Computed values

| formula | space group | case | theory | result |
|---|---|---|---|---|
| Zr2TiS3Cl3 | Pmmn | wavelength: 633, thickness: 10 | r²SCAN+rVV10 | smallest principal plasma frequency ħω_p 0.65 eV; ratio of the second-largest to the largest principal plasma energy 0.71; optical transmission window width above the lowest-energy plasmon 0.19 eV; reflectance at 633 nm 34 %; Q_LSP (−ε′/ε″) at 633 nm 0.00; L* 51 |
| Y₂MnTe₇ | #63 | - | r²SCAN+rVV10 | smallest principal plasma frequency ħω_p 0.04 eV; ratio of the second-largest to the largest principal plasma energy 1; flat-surface absorptance averaged over the solar spectrum 46 %; daylight transmittance at a film thickness of 10 nm 70 %; Q_LSP (−ε′/ε″) at 633 nm 0.00; reflectance at 633 nm 56 % |
| Ta2Tl2CS2 | R-3m | wavelength: 633, thickness: 10 | r2SCAN | smallest principal plasma frequency ħω_p 2.49 eV; ratio of the second-largest to the largest principal plasma energy 1; reflectance at 633 nm 60 %; Q_LSP (−ε′/ε″) at 633 nm 0.39; L* 77; color coordinate a* 5 |
| Dy₂PCl₂ | #164 | - | r2SCAN | smallest principal plasma frequency ħω_p 0.39 eV; ratio of the second-largest to the largest principal plasma energy 1; flat-surface absorptance averaged over the solar spectrum 57 %; daylight transmittance at a film thickness of 10 nm 80 %; Q_LSP (−ε′/ε″) at 633 nm 0.00; reflectance at 633 nm 9 % |
| Ti7O8N3 | C2/m | wavelength: 555, thickness: 200 | PBEsol | smallest principal plasma frequency ħω_p 0.71 eV; ratio of the second-largest to the largest principal plasma energy 0.61; optical transmission window width above the lowest-energy plasmon 0.00 eV; reflectance at 555 nm 17 %; Q_LSP (−ε′/ε″) at 555 nm 0.00; L* 48 |
| Ca4ZrN3 | R-3m | - | r2SCAN | smallest principal plasma frequency ħω_p 0.65 eV; ratio of the second-largest to the largest principal plasma energy 1; flat-surface absorptance averaged over the solar spectrum 60 %; daylight transmittance at a film thickness of 10 nm 65 %; Q_LSP (−ε′/ε″) at 633 nm 0.00; reflectance at 633 nm 22 % |
| Cs₅RbO | #71 | - | r2SCAN | smallest principal plasma frequency ħω_p 1.33 eV; ratio of the second-largest to the largest principal plasma energy 0.97; flat-surface absorptance averaged over the solar spectrum 60 %; daylight transmittance at a film thickness of 10 nm 91 %; Q_LSP (−ε′/ε″) at 633 nm 0.71; reflectance at 633 nm 38 % |
| LiTaO₂ | #166 | - | r²SCAN+rVV10 | smallest principal plasma frequency ħω_p 0.82 eV; ratio of the second-largest to the largest principal plasma energy 1; flat-surface absorptance averaged over the solar spectrum 38 %; daylight transmittance at a film thickness of 10 nm 71 %; Q_LSP (−ε′/ε″) at 633 nm 3.28; reflectance at 633 nm 64 % |
| K2NiF4-type Ba2RuO4 | I4/mmm | - | r2SCAN | smallest principal plasma frequency ħω_p 0.54 eV; ratio of the second-largest to the largest principal plasma energy 1; flat-surface absorptance averaged over the solar spectrum 74 %; daylight transmittance at a film thickness of 200 nm 18 %; Q_LSP (−ε′/ε″) at 555 nm 0.00; reflectance at 555 nm 20 % |
| Tm₃S₄ | #47 | - | r²SCAN+rVV10 | smallest principal plasma frequency ħω_p 3.25 eV; ratio of the second-largest to the largest principal plasma energy 0.85; flat-surface absorptance averaged over the solar spectrum 67 %; daylight transmittance at a film thickness of 10 nm 88 %; Q_LSP (−ε′/ε″) at 1064 nm 1.16; reflectance at 1064 nm 56 % |
| K₂Cu₃Se₃ | #36 | - | r²SCAN+rVV10 | smallest principal plasma frequency ħω_p 0.08 eV; ratio of the second-largest to the largest principal plasma energy 0.78; flat-surface absorptance averaged over the solar spectrum 67 %; daylight transmittance at a film thickness of 10 nm 96 %; Q_LSP (−ε′/ε″) at 633 nm 0.00; reflectance at 633 nm 4 % |
| In₂GaO₄ | #227 | - | r2SCAN | smallest principal plasma frequency ħω_p 3.59 eV; ratio of the second-largest to the largest principal plasma energy 1; flat-surface absorptance averaged over the solar spectrum 59 %; daylight transmittance at a film thickness of 10 nm 87 %; Q_LSP (−ε′/ε″) at 633 nm 0.04; reflectance at 633 nm 18 % |